Formula, Symmetry, System, Functional, Remark, Result
Al₄GaP₄Sb, C2, -, r2SCAN meta-GGA, -, electron effective mass m* 0.36 m_0
Mo₂WSi₆(0 0 1), Fmmm, t_film = 20.3 Å, HSE06 hybrid DFT, doubtful: it includes the strain energy of another functional's geometry, surface energy 2.50 J m-2